With DFT-r2SCAN, we obtain for Ba₂GaSbO₆ [Fm3̄m] an electronic permittivity by r2SCAN of 4.55.
With DFT-r2SCAN, we obtain for CuAs₂Cl [R3m] an electronic permittivity by r2SCAN of 8.24.
With DFT-r2SCAN, we obtain for Tl₅SbO₅ [Cmc2₁] an electronic permittivity by r2SCAN of 6.44.
Calculations on B2 thallium chloride with DFT-r2SCAN yield an electronic permittivity by r2SCAN of 5.11. In the lab, TlCl (Pm-3m) shows an electronic permittivity of 5.1 (table mostly at 300 K).
With DFT-r2SCAN, we obtain for CaMgZr₂N₄ [R3̄m] an electronic permittivity by r2SCAN of 8.11.
Calculations on K₂AgNbO₄ [Amm2] with DFT-r2SCAN yield an electronic permittivity by r2SCAN of 4.48.
Calculations on RbAuS [Cmcm] with DFT-r2SCAN yield an electronic permittivity by r2SCAN of 4.30.
Calculations on LiSbP₂O₇ [P2₁] with DFT-r2SCAN yield an electronic permittivity by r2SCAN of 2.84.
With DFT-r2SCAN, we obtain for LiAgBr₂ [I4₁/amd] an electronic permittivity by r2SCAN of 4.22.
Calculations on Tl₂ZnF₄ [I4/mmm] with DFT-r2SCAN yield an electronic permittivity by r2SCAN of 3.40.
With DFT-r2SCAN, we obtain for NaIrPbH₆ [P3m1] an electronic permittivity by r2SCAN of 5.38.
With DFT-r2SCAN, we obtain for Cs2SnP2 [C2/c] an electronic permittivity by r2SCAN of 5.41.